{"compound": "Zr2Te (zirconium telluride)", "space_group": "P6_3/mmc", "method": "LDA (VWN)", "theoretical bandgap [eV]": 0.00}